r2SCAN+rVV10 gives C13H9Cu2IN4 (P21/m) an energy above hull of 230 meV/atom, a cohesive energy of 5.14 eV/atom, a density of 2.56 g/cm³ and a formation energy with spin-orbit coupling of 0.038 eV/atom.
r²SCAN predicts that Sn7Ca (Fm-3m, #225) has a mean Bader charge (Ca) of 1.33 e and a mean Bader charge (Sn) of -0.19 e.